Computed values

LDA gives trigonal LaYO3 in #156 (remark: doubtful) a hole effective mass m_h* harmonically averaged over directions of 1.125 m₀.